Formula; Case; Theory; Remark; Result
cation–anion codoped Pca2₁ ZrO2 (Sc on 6.25% of cation sites, F on 3.12% of anion sites); cell relaxed to zero stress, single Zr30Sc2O62F2 SQS, all units switched together via the tetragonal structure; r2SCAN; "the same calculation in r2SCAN+rVV10 missed its lab check; real films switch at far lower fields"; "intrinsic E_c from the steepest slope of the path (forward) 11.6 MV/cm; intrinsic E_c from the steepest slope of the path (backward) 10.0 MV/cm"
amorphous SiO2 with 4.1 OH per nm²; reaction OH* + Hhfac → hfac* + H2O (Hhfac = hexafluoroacetylacetone (enol)), 1.45 nm² cell; optB88-vdW//r2SCAN+rVV10; "not checked against measurements; one patch of a glass that a learned potential made; the slab has a lower form"; "ΔE_r for forming the adsorbed products from the non-interacting reactants -0.56 eV; E(separated products) − E(separated reactants) -0.19 eV; desorption energy E_des of the gas-phase product 0.36 eV"